DFT results

Within PET-OMAD-S (machine-learned potential), a neutral Te interstitial in Hg2ZnSeTe2 (Imm2) (30-atom cell, from the pure elements) is found to have an E_f of 1.1 eV.